Calculated properties

Formula; Space group; System; Functional; Remark; Result; expt.
orthorhombic MnPt₃Cu intermetallic; Cmcm, No. 63; -; HSE06; "not the ground state; doubtful: it includes the strain energy of another functional's geometry"; E_form -0.45 eV per atom; -
SrAu2Ag2; I4/mmm; Pb substituting for Ag, 1 in 10; r2SCAN+SOC; -; DOS near E_F (about ±0.4 eV) 0.355 states/eV per atom; -
trigonal Hf₂Zr₂NbS₁₀ (hafnium zirconium niobium sulfide); P3m1, No. 156; neutral sulfur monovacancy (site 8 of 10), 45-atom cell, from the pure elements; rVV10; -; formation energy E_f 3.60 eV; -
MnAl₂Ge (manganese aluminum germanide); -; (001)-oriented film, about 8 Å thick (on the ordered crystal's own axes); LDA; -; E_vac − E_F 3.91 eV; -
cubic PuGe₃ (plutonium germanide); Pm3̄m, No. 221; (111)-oriented surface, 4.8 Å film; GGA-PBEsol; not the ground state; surface formation energy 1.11 J/m^2; -
Rb3KS2; P-4m2; Bi substituting for S, 1 in 8; SCAN0; doubtful: differences from other cells or methods may come from unequal k-meshes, smearings or other settings; largest atomic spin magnetic moment 0.354 μ_B; -
trigonal ScInW₂O₈ (scandium indium tungsten oxide); P3̄m1, No. 164; neutral oxygen monovacancy (1-fold site), 36-atom cell, from the pure elements; r²SCAN; -; formation energy E_f 4.94 eV; -
CrFeIr2; Pmm2; -; r²SCAN; doubtful: the cells may be in different spin or electronic states, so their differences needn't come from the stated change; DOS near E_F (about ±0.4 eV) 0.896 states/eV per atom; -
orthorhombic Ga₃Al₄As₆Sb; Imm2, No. 44; neutral aluminum self-interstitial, 28-atom cell, from the pure elements; vdW-DF-cx; doubtful: it includes the strain energy of another functional's geometry; formation energy E_f 2.82 eV; -
monoclinic YAg₉Bi₂ intermetallic; C2/m, No. 12; -; HISS; -; DOS near E_F (about ±0.4 eV) 0.363 states/eV per atom; -
Ba2WAlO6; Fm-3m; Zn substituting for Al, 1 in 4; GGA-PBEsol; -; DOS near E_F (about ±0.4 eV) 0.397 states/eV per atom; -
tetragonal LaVO₄ (lanthanum vanadium oxide); I4₁/a, No. 88; -; HSE06; -; "lattice constant a 5.185 angstrom; length of lattice vector c 11.94 angstrom"; -
tetragonal TiNbAl₂ intermetallic; P4/mmm, No. 123; neutral aluminum monovacancy, 32-atom cell; r²SCAN; -; "average nearest-neighbor outward relaxation at the defect site -0.020 angstrom; largest displacement of a host atom 0.058 angstrom"; -
(100)-oriented orthorhombic Se surface; Cmcm, No. 63; 12.4 Å film; HSE06; doubtful: it includes the strain energy of another functional's geometry; surface formation energy -0.05 J/m^2; Se (P3121): mean surface energy = 0.291 J/m² (sessile drop)
La3Au4Sn2; C2/m; -; GGA-PBEsol; -; bulk elastic modulus 85 GPa; -
orthorhombic CaAg₂Sn intermetallic; Pmmn, No. 59; (001)-oriented surface, 10.6 Å film; GGA-PBEsol; -; E_vac − E_F 3.37 eV; -